First-principles data

Compound; Space group; Case; Method; E(ε) − E(0) [meV per atom]; σ_shear [GPa]
Ru3Pt2NiAl2; P4/mmm; +1.8% shear strain between [001] and [110]; PET-MAD-S 1.6 (machine-learned potential); 2.234; 2.959